A surface Hf atom (bonded to 6 O, and to Cl of the adsorbate; 3.5 Å below the adsorbate-free surface's top heavy atom) beside reacted Si2Cl6 (split into Cl5FSi2 (with F from the slab, on Hf) and Cl (on Hf)) on a-HfO$_2$ with F coverage of 6.7 nm⁻² (areal coverage of 0.84 per square nanometer) was studied in r²SCAN+rVV10 (remark: one small patch, and a learned potential made the glass; the surface is metastable, as it has a lower form; other products may be lower), where its shortest bond length Hf-O equals 2.04 Å, its longest bond length Hf-O equals 2.37 Å and its bond length Hf-Cl (to the adsorbate) equals 2.58 Å.